[LAK] interstitial O in a stack of amorphous Al2O3 between W(110) electrodes with 6.2 more O per nm², depth in electrode 3.3 Å (from interface 1), sheet density 8.8×10¹³ cm⁻² (remark: one site in one model; unstable Bader basins): Bader charge of the O atom = -1.36 e
[PBEsol on r²SCAN+rVV10 geometries] rutile-type TiO2 with 2 substitutional Al on the Ti sublattice and 1 vacancy on the O sublattice per 8-formula-unit cell, lowest-energy arrangement considered, +1% biaxial epitaxial strain, (101) film, SG P1, axes as in ideal rutile (remark: this method missed its lab check): optical permittivity along a = 5.49, optical permittivity along b = 5.51, optical permittivity along c = 6.49
[HSE06 hybrid DFT] InGaZnO4 (space group P2/m), N on O's site next to a vacancy of In, Ga and Zn ordered in rows, charge 0, spin 1, on the In site with 6 O at a mean 2.19 Å and the O site with 1 Ga and 3 In at a mean 2.15 Å, about C1 symmetry: net spin on all the Ga atoms = 0.00 electrons, net spin on all the In atoms = 0.08 electrons, net spin on all the N atoms = 0.86 electrons, net spin on all the O atoms = 1.00 electrons, net spin on all the Zn atoms = 0.05 electrons
[r²SCAN+rVV10] La-doped wurtzite Al0.75Sc0.25N with La on 16.7% of cation sites, (0001) film, +3% epitaxial strain, one Al28Sc12La8N48 SQS supercell, single-domain state (remark: this method missed its lab check): piezoelectric constant d33,f of a clamped film (along its normal) = 14.71 pm/V
[r²SCAN+rVV10 on rev-vdW-DF2 geometries] clean W(110) single-crystal surface, ordered monolayer of the carboxylic acid C7H6O2 (R-COOH → RCOO* + ½ H2, R = phenyl), packing density 3.54 molecules/nm², 1 per supercell (remark: this kind of calculation missed its lab check; such changes were mostly too negative; a carboxylate has bent over, and binds through its carbon too): change in work function on coating = -0.77 eV
[transition-state theory on rev-vdW-DF2//r²SCAN+rVV10] clean (111) facet of Cu, RuO4 adsorbed on a full inhibitor layer of 2,2,6,6-tetramethyl-3,5-heptanedione (enol) (bound by Hthd → C11H19O2* + ½ H2; 1.3 per nm²), A = 1.48 nm² per cell (remark: not checked against measurements; the inhibitors move aside, over an unknown barrier; with estimated vibrations): Arrhenius activation energy of molecular desorption (250 °C) = 2.98 eV, log10 of the rate constant of molecular desorption in s⁻¹ (150 °C) = -18.5, log10 of the rate constant of molecular desorption in s⁻¹ (250 °C) = -11.7, log10 of the rate constant of molecular desorption in s⁻¹ (350 °C) = -7.1
[r2SCAN meta-GGA] ferroelectric orthorhombic HfO2, Fe interstitial defect, in the most stable geometry along its diffusion pathway (remark: a rival form or path lies close; the supercell may bias an open shell's anisotropy; not checked against measurements): lowest principal value of the elastic dipole (positive if it expands the crystal) (charge +3, Fermi level at the valence band top) = 12.6 eV, middle principal value of the elastic dipole (positive if it expands the crystal) (charge +3, Fermi level at the valence band top) = 16.4 eV, highest principal value of the elastic dipole (positive if it expands the crystal) (charge +3, Fermi level at the valence band top) = 36.9 eV
[r²SCAN on HSE06 geometries] β-Si3N4, Cr-for-Si substitution, charge -1, spin 3/2, about Cs symmetry, nucleus: N with 2 Si at 1.70 Å and 1 Cr at 1.89 Å, 1.89 Å from the atom with the most spin (remark: in a test radical the isotropic part was over 25% off the all-electron value): isotropic ¹⁴N hyperfine coupling a = -3.58 MHz, axial ¹⁴N hyperfine coupling b (A∥ = a + 2b) = -0.27 MHz
[DFT-LDA] ZrO2:Ge (Pca2₁, Ge on 6.25% of cation sites), (001)-oriented film at -3% epitaxial strain, biaxial, one Zr30Ge2O64 special quasirandom structure, uniform switching in which polar layers become spacers and vice versa (remark: the same calculation in r2SCAN+rVV10 missed its lab check; real films switch at far lower fields): intrinsic coercive field from the path's steepest slope (forward) = 9.4 MV/cm, intrinsic coercive field from the path's steepest slope (backward) = 9.4 MV/cm
[r²SCAN+rVV10] amorphous SiO2 with 4.1×10¹⁴ OH/cm², reaction O-H* + AlMe2(OiPr) → O-AlMe(OiPr)* + CH4 (AlMe2(OiPr) = isopropoxodimethylaluminium) at a full inhibitor layer of bis(dimethylamino)dimethylsilane (bound by SiMe2(NMe2)2 + H* → SiC4H12N* + C2H7N; 2.1 per nm²), A = 1.45 nm² per cell (remark: not checked against measurements; one patch of a glass that a learned potential made; the slab has a lower form): transition-state energy (relative to the separated reactants) = -0.16 eV, activation barrier (from the adsorbed state) = 1.27 eV, shift of the transition-state energy by the inhibitor (inhibited less uninhibited surface, each at its best site) = 1.05 eV, reaction energy (from the separated reactants to the adsorbed products) = -1.76 eV, reaction energy (from the separated reactants to the separated products) = -1.77 eV
[r²SCAN+rVV10] clean (111) facet of Pt, reaction MoCl5 → MoCl4* + Cl*, A = 1.07 nm² per cell (remark: not checked against measurements; its electronic state is in doubt): reaction energy (from the separated reactants to the adsorbed products) = -3.42 eV
[ωB97X-D3(BJ)] gaseous IrBr(CO)⁺, doublet, cation of: bromo(carbonyl)iridium: Ir-Br distance = 2.255 Å, Ir-C distance = 1.831 Å, Br-Ir-C angle = 95 degrees
[r²SCAN+rVV10] In single atom on pristine 1T-phase SnS2 monolayer, free-standing, at its most stable site: distance from the sheet's mid-plane = 0.37 Å, Bader charge of In = 1.43 e, shortest In-S distance = 2.52 Å
[LC-ωPBE-D3(BJ)/SMD//B3LYP-D4] oxidative attack of aqueous HO2⁻ on the Ge–Si bond of the GeH(SiH3)F–SiH3 cluster model of SiGe, 3 extra explicit H2O, [etchant] = 1 M, multistep oxidation, not the lowest path found (remark: this method missed its lab check; ωB97M-V's barriers for Ge and SiGe are far above those from measured etch rates): Gibbs energy barrier at 25 °C (largest rise from the reactants or any minimum reached first) = 70.5 kJ/mol
[transition-state theory on HSE06-D3(BJ)//r²SCAN+rVV10] amorphous TiO2 with 4.1×10¹⁴ OH/cm², tricarbonyl(trimethylenemethane)ruthenium adsorbed on a full inhibitor layer of acetic acid (bound by AcOH + OH* → C2H3O2* + H2O; 4.1 per nm²), A = 1.46 nm² per cell (remark: not checked against measurements; one patch of a glass that a learned potential made; with estimated vibrations): Arrhenius activation energy of molecular desorption (250 °C) = 0.79 eV, log10 of the rate constant of molecular desorption in s⁻¹ (150 °C) = 8.1, log10 of the rate constant of molecular desorption in s⁻¹ (250 °C) = 10.0, log10 of the rate constant of molecular desorption in s⁻¹ (350 °C) = 11.2
[HSE06 (partly with r²SCAN force constants) + T-matrix and Boltzmann transport] zinc-blende GaAs, Bi-for-Ga substitution, charge state 0, 1×10²⁰ defects per cm³ (remark: the same calculation in r2SCAN missed its lab check; from a small supercell, whose images affect the defect strongly): mean phonon-defect scattering rate from the mass change alone (0.5 THz) = 0.046 ns⁻¹, mean phonon-defect scattering rate from the mass change alone (1 THz) = 1.3 ns⁻¹, mean phonon-defect scattering rate from the mass change alone (1.5 THz) = 28 ns⁻¹, mean phonon-defect scattering rate from the mass change alone (2 THz) = 69 ns⁻¹, mean phonon-defect scattering rate from the mass change alone (3 THz) = 26 ns⁻¹, mean phonon-defect scattering rate from the mass change alone (4 THz) = 8.8 ns⁻¹